Simulation summary

- orthorhombic iron cobalt silicide FeCoSi (010) surface (Pnma), 5.6 Å thick: r2SCAN meta-GGA work function 4.89 eV
- monoclinic intermetallic Ag3Cu4 (010) surface (Cm), 6.9 Å thick: HSE06 hybrid DFT work function 4.08 eV